r²SCAN gives a neutral Se vacancy in CdZn2SSe2 [I-4m2] (30-atom cell) an average outward movement of the atoms coordinating the defect site of -0.167 Å and a maximum host-atom displacement Δr_max of 0.724 Å.
r²SCAN gives a neutral manganese monovacancy in ZnMnZr₂ [P4/mmm, tetragonal] (supercell size: 32 atoms) an average outward movement of the atoms coordinating the defect site of 0.003 Å and a maximum host-atom displacement Δr_max of 0.066 Å.
r²SCAN predicts that a neutral hafnium monovacancy (site 1 of 3) in Zn₄CuHf₅ [P4/mmm, tetragonal] (supercell size: 40 atoms) has an average outward movement of the atoms coordinating the defect site of -0.226 Å and a maximum host-atom displacement Δr_max of 0.227 Å.
GGA-PBEsol predicts that a neutral tantalum monovacancy in NbTaO₅ [Pm, monoclinic] (supercell size: 28 atoms) has an average outward movement of the atoms coordinating the defect site of 0.122 Å and a maximum host-atom displacement Δr_max of 0.581 Å.
r2SCAN+D3(BJ) predicts that a neutral Ti-on-Pt antisite in TiPtS3Se [Cm] (36-atom cell) has an average outward movement of the atoms coordinating the defect site of 0.030 Å and a maximum host-atom displacement Δr_max of 0.211 Å.
r²SCAN predicts that a neutral cadmium monovacancy (site 1 of 8) in Cd₄S₃Se [R3m, rhombohedral] (supercell size: 48 atoms) has an average outward movement of the atoms coordinating the defect site of -0.070 Å and a maximum host-atom displacement Δr_max of 0.148 Å.
GGA-PBEsol predicts that a neutral Cd vacancy (site 2 of 4) in Cd2HgS3 [Cm] (36-atom cell) has an average outward movement of the atoms coordinating the defect site of -0.129 Å and a maximum host-atom displacement Δr_max of 0.158 Å.
HSE predicts that neutral antisite nickel on the germanium sublattice in In₂NiGeO₆ [R3, rhombohedral] (supercell size: 40 atoms) has an average outward movement of the atoms coordinating the defect site of -0.016 Å and a maximum host-atom displacement Δr_max of 0.025 Å.
r²SCAN gives a neutral niobium monovacancy in Dion–Jacobson Nb₂BiCsO₇ (supercell size: 44 atoms) an average outward movement of the atoms coordinating the defect site of -0.142 Å and a maximum host-atom displacement Δr_max of 1.077 Å.
r²SCAN gives a neutral germanium monovacancy (site 1 of 9) in Ge₉Si₅ [Cm, monoclinic] (supercell size: 42 atoms) an average outward movement of the atoms coordinating the defect site of -0.232 Å and a maximum host-atom displacement Δr_max of 0.278 Å.
r²SCAN predicts that a neutral Zr vacancy (7-fold site) in Zr5Pb3Te [P63/mcm] (36-atom cell) has an average outward movement of the atoms coordinating the defect site of -0.073 Å and a maximum host-atom displacement Δr_max of 0.181 Å.
r²SCAN predicts that a neutral tungsten monovacancy (next to 8 W) in Mo₂W₅Nb [I4/mmm, tetragonal] (supercell size: 32 atoms) has an average outward movement of the atoms coordinating the defect site of -0.022 Å and a maximum host-atom displacement Δr_max of 0.025 Å.
r²SCAN gives a neutral indium monovacancy in Al₂GaInN₄ [Amm2, orthorhombic] (supercell size: 32 atoms) an average outward movement of the atoms coordinating the defect site of 0.043 Å and a maximum host-atom displacement Δr_max of 0.111 Å.
r2SCAN+rVV10 gives neutral antisite bismuth on the germanium sublattice (next to 3 S) in Ge₂Bi₂STe₄ [R3m, rhombohedral] (supercell size: 36 atoms) an average outward movement of the atoms coordinating the defect site of 0.301 Å and a maximum host-atom displacement Δr_max of 0.307 Å.
GGA-PBEsol gives a neutral cobalt monovacancy in CoIr [I4₁/amd, tetragonal] (supercell size: 36 atoms) an average outward movement of the atoms coordinating the defect site of -0.018 Å and a maximum host-atom displacement Δr_max of 0.029 Å.
r²SCAN predicts that neutral antisite germanium on the tin sublattice in SnGe₆ [R3̄m, rhombohedral] (supercell size: 42 atoms) has an average outward movement of the atoms coordinating the defect site of -0.135 Å and a maximum host-atom displacement Δr_max of 0.150 Å.
r²SCAN gives a neutral indium monovacancy (6-fold site) in GaInCdO₄ [Cm, monoclinic] (supercell size: 28 atoms) an average outward movement of the atoms coordinating the defect site of 0.153 Å and a maximum host-atom displacement Δr_max of 0.273 Å.
r²SCAN gives a neutral titanium monovacancy in TiWO₄ [P2₁, monoclinic] (supercell size: 24 atoms) an average outward movement of the atoms coordinating the defect site of 0.186 Å and a maximum host-atom displacement Δr_max of 0.334 Å.
GGA-PBEsol gives a neutral terbium monovacancy in CuTbAs₂ [P4/nmm, tetragonal] (supercell size: 32 atoms) an average outward movement of the atoms coordinating the defect site of -0.030 Å and a maximum host-atom displacement Δr_max of 0.046 Å.
r²SCAN predicts that a neutral gallium monovacancy (site 2 of 2) in GaInScN₃ [P3m1, trigonal] (supercell size: 36 atoms) has an average outward movement of the atoms coordinating the defect site of 0.546 Å and a maximum host-atom displacement Δr_max of 0.658 Å.
r²SCAN predicts that neutral antisite yttrium on the zinc sublattice (14-fold site) in Zn₄Y₃Mg [R3̄m, rhombohedral] (supercell size: 32 atoms) has an average outward movement of the atoms coordinating the defect site of 0.029 Å and a maximum host-atom displacement Δr_max of 0.372 Å.
r²SCAN gives neutral antisite aluminum on the titanium sublattice (next to 2 Al, 4 Au and 6 Ti) in AlAu₂Ti₅ [I4/mmm, tetragonal] (supercell size: 32 atoms) an average outward movement of the atoms coordinating the defect site of 0.005 Å and a maximum host-atom displacement Δr_max of 0.055 Å.
r²SCAN predicts that a neutral Ag-on-Ni antisite in AgNi2GaF8 [Cmmm] (24-atom cell) has an average outward movement of the atoms coordinating the defect site of 0.248 Å and a maximum host-atom displacement Δr_max of 0.621 Å.
r²SCAN gives a neutral Hf vacancy in Hf2V3Co [R-3m] (24-atom cell) an average outward movement of the atoms coordinating the defect site of 0.005 Å and a maximum host-atom displacement Δr_max of 0.068 Å.